First-principles data

[HSE06] stannite-type GaZn₂CuSe₄: net magnetization = 0.00 Bohr magnetons per atom
[r²SCAN+rVV10] Pb₃TeSe₂ in #164: net magnetization = 0.00 Bohr magnetons per atom
[B3LYP] PbCd11(CN2)12 in C2/m: net magnetization = 0.00 Bohr magnetons per atom
[r2SCAN] Cd₂PdMg₂ in #139: net magnetization = 0.00 Bohr magnetons per atom
[r²SCAN+rVV10] Sr₄Se₃S in #166: net magnetization = 0.00 Bohr magnetons per atom
[r2SCAN] Cu₂B₂Se₃S in #5: net magnetization = 0.00 Bohr magnetons per atom
[HSE06] WCdSr₂O₆ in #14: net magnetization = 0.00 Bohr magnetons per atom
[r2SCAN] Co₂YGeC in #63: net magnetization = 0.00 Bohr magnetons per atom
[r2SCAN] MgScAlO4 in R3m: net magnetization = 0.00 Bohr magnetons per atom
[HSE06] Bi3InO6 in Cmc21: net magnetization = 0.00 Bohr magnetons per atom
[r2SCAN] AlCdAsSe in #29: net magnetization = 0.00 Bohr magnetons per atom
[PBE0] SrCuHf7O16 in P1 (remark: the magnetic order is undecided): net magnetization = 0.04 Bohr magnetons per atom
[r²SCAN+rVV10] Sr2CuAl7 in P-4m2: net magnetization = 0.00 Bohr magnetons per atom
[r²SCAN+rVV10] chalcopyrite lithium gallium ditelluride in #122: net magnetization = 0.00 Bohr magnetons per atom
[r²SCAN+rVV10] Al2CTe in I-42d: net magnetization = 0.00 Bohr magnetons per atom
[r²SCAN+rVV10] AuSn5Se4 in I4/mmm: net magnetization = 0.00 Bohr magnetons per atom
[PBEsol] NbTi₂Si in #63: net magnetization = 0.00 Bohr magnetons per atom
[r2SCAN] Cd₂SrGe₂ in #139: net magnetization = 0.00 Bohr magnetons per atom
[r2SCAN] Ta₃O₆N in #8: net magnetization = 0.00 Bohr magnetons per atom
[r2SCAN] Rb₃YB₂O₆ in #58: net magnetization = 0.00 Bohr magnetons per atom
[r²SCAN+rVV10] FeTeSe in #198: net magnetization = 0.00 Bohr magnetons per atom
[r2SCAN] PdNiSi₂ in #26: net magnetization = 0.00 Bohr magnetons per atom
[r²SCAN+U] iron orthovanadate in #12: net magnetization = 0.00 Bohr magnetons per atom
[r2SCAN] AgRe₂Hf₃ in #123: net magnetization = 0.00 Bohr magnetons per atom
[r2SCAN] Zr₅Si₂Sb₂ in #64: net magnetization = 0.00 Bohr magnetons per atom
[r2SCAN] AlTa₇ in #229: net magnetization = 0.00 Bohr magnetons per atom
[HSE06] GaCu₂BS₄ in #82: net magnetization = 0.00 Bohr magnetons per atom
[HSE06+D3] InNaTe₂ in #140: net magnetization = 0.00 Bohr magnetons per atom
[HSE06] SrFeTeO6 in C2: net magnetization = 0.00 Bohr magnetons per atom
[r2SCAN] Sc₆Te₂Se in #12: net magnetization = 0.00 Bohr magnetons per atom
[r²SCAN+D4] GaNd₃C₃ in #51 (remark: 4f moments left out): net magnetization = 0.00 Bohr magnetons per atom
[r2SCAN] Mg₆Ce₂Si₃ in #189 (remark: the magnetic order is undecided): net magnetization = 0.00 Bohr magnetons per atom